DFT results

Formula, Case, Functional, "top of the slab's occupied states relative to vacuum at the end of the step, with any evolved gas removed [eV]", "Slab LUMO energy vs. vacuum after reaction, with any gas-phase product removed [eV]", "Change in outward dipole moment per cell after the reaction step and removal of any gaseous product, relative to the surface before the step [e Å]"
α-cristobalite SiO2(101) with 4.9 × 10¹⁴ OCH3 cm⁻², "etch step (*O)3Si(OCH3) + HF(g) + HF(g) → (*O)2SiF(OCH3) + *OH + HF(g) (HF breaking the Si-O back bond, with a second HF as the proton's relay), supercell cross-section 1.63 nm²", r²SCAN+rVV10, -6.63, -0.46, 0.05